Calculated properties

[DFT (r2SCAN)] lanthanum iron germanide (LaFeGe2) (space group P-1): bulk modulus = 85 GPa
[DFT (r2SCAN)] La7Pd3 intermetallic (space group P6_3mc): bulk modulus = 43 GPa
[DFT (r2SCAN)] Pd5CuAl6 intermetallic (space group Cmmm): bulk modulus = 165 GPa
[r2SCAN+rVV10] gold oxide (AuO) (space group C2/m): bulk modulus = 62 GPa